Crystal  Symmetry  Case  Theory  Result
NiCo2Te4  I41/amd  neutral Ni vacancy, 28-atom cell  r²SCAN  density of states within about 0.4 eV of the Fermi level 0.440 states/eV per atom
CoFe₂Ni₂Pd₃  R3m  -  MGGAC  density of states within about 0.4 eV of the Fermi level 0.899 states/eV per atom; spin polarisation near the Fermi level -64.47 %; largest spin moment on one atom 3.110 μB
YSi2  P6/mmm  Al substituting for Si, 1 in 24  r²SCAN  density of states within about 0.4 eV of the Fermi level 0.491 states/eV per atom
Ta₂TiW₈  C2/m  -  GGA-PBEsol  density of states within about 0.4 eV of the Fermi level 0.533 states/eV per atom; shear modulus (Hill average) 113.1 GPa; Young's modulus (Hill average) 298.8 GPa; Poisson's ratio (Hill average) 0.321; longitudinal speed of sound in a polycrystal 4.905 km/s; transverse speed of sound in a polycrystal 2.518 km/s
Nb2GaC MAX phase  P63/mmc  -  r²SCAN  density of states within about 0.4 eV of the Fermi level 0.387 states/eV per atom
Hf4Zr2C3O2  C2  -  r2SCAN+rVV10  density of states within about 0.4 eV of the Fermi level 0.271 states/eV per atom
As₅Ca₈Se  I-4  -  BLYP  density of states within about 0.4 eV of the Fermi level 0.514 states/eV per atom
Si₃Ti₂  P6₃/mmc  neutral silicon vacancy (7-fold site), 40-atom cell  HSE  density of states within about 0.4 eV of the Fermi level 0.389 states/eV per atom